DFT results

compound, space group, system, functional, remark, result
Sr₂Au₄ZnSi₃, "P4̄m2, #115", "neutral Sr monovacancy, 30-atom simulation cell", r2SCAN+D3(BJ), -, density of states N(E) averaged over approximately E_F ± 0.4 eV 0.368 states/eV per atom
Ti3Mo2Ni, P4/mmm, "Zr substituting for Ti (14-fold site), 16.7% Zr", DFT-LDA, -, density of states N(E) averaged over approximately E_F ± 0.4 eV 1.118 states/eV per atom
CaRhAl₅, "P4/mmm, #123", "Cd dopant on an Al site (12-fold site), 1-in-20 replacement", DFT (r2SCAN), -, density of states N(E) averaged over approximately E_F ± 0.4 eV 0.343 states/eV per atom
In₅Te₆, "C2/m, #12", "neutral C in an interstitial position, 33-atom simulation cell", vdW-DF2, -, density of states N(E) averaged over approximately E_F ± 0.4 eV 0.289 states/eV per atom
Ca₂AuAg, "Fm3̄m, #225", "neutral Au monovacancy, 32-atom simulation cell", MS0, -, density of states N(E) averaged over approximately E_F ± 0.4 eV 0.616 states/eV per atom
Sr3TaGa2O9, P-3m1, -, hybrid DFT (HSE06), -, density of states N(E) averaged over approximately E_F ± 0.4 eV 0.355 states/eV per atom
Sr₂AgSn₅, "I4mm, #107", -, HSE03, -, density of states N(E) averaged over approximately E_F ± 0.4 eV 0.369 states/eV per atom
Ta₃W₂Mo₄, "P3̄m1, #164", -, HSE03, -, density of states N(E) averaged over approximately E_F ± 0.4 eV 0.438 states/eV per atom
L12-ordered CrPt₃, -, "Au dopant on a Cr site, 1-in-8 replacement", hybrid DFT (HSE06), -, density of states N(E) averaged over approximately E_F ± 0.4 eV 0.784 states/eV per atom; spin polarization around the Fermi energy 24.90 %; M_tot per cell 23.72 μ_B; largest local magnetic moment (spin contribution) 3.493 μ_B
Ruddlesden–Popper Sr₃V₂O₇, -, "K dopant on a Sr site (9-fold site), 1-in-12 replacement", DFT (r2SCAN), -, density of states N(E) averaged over approximately E_F ± 0.4 eV 0.268 states/eV per atom; spin polarization around the Fermi energy 87.68 %; M_tot per cell 6.949 μ_B; largest local magnetic moment (spin contribution) 0.828 μ_B
BaCaPtAl, R3m, "Sr substituting for Ba, 1 in 7", HSEsol, -, density of states N(E) averaged over approximately E_F ± 0.4 eV 0.717 states/eV per atom
Pd₂Au₃Cu, "C2/m, #12", "neutral antisite Au on the Pd sublattice (site 3 of 3), 36-atom simulation cell", HSEsol, -, density of states N(E) averaged over approximately E_F ± 0.4 eV 0.261 states/eV per atom
AgGa₇, "Fm3̄m, #225", "neutral H in an interstitial position, 32-atom simulation cell", hybrid DFT (HSE06), doubtful, density of states N(E) averaged over approximately E_F ± 0.4 eV 0.328 states/eV per atom
Sr₂LaAl₂Ge₄, "C2/m, #12", -, SCAN, -, density of states N(E) averaged over approximately E_F ± 0.4 eV 0.371 states/eV per atom
MgTa4Rh5, P4/mmm, "neutral Rh-on-Mg antisite, 40-atom cell", TM, -, density of states N(E) averaged over approximately E_F ± 0.4 eV 0.870 states/eV per atom
Mg₁₅Mn, "P6̄m2, #187", -, DFT-LDA, -, density of states N(E) averaged over approximately E_F ± 0.4 eV 0.508 states/eV per atom; spin polarization around the Fermi energy -20.99 %; largest local magnetic moment (spin contribution) 3.504 μ_B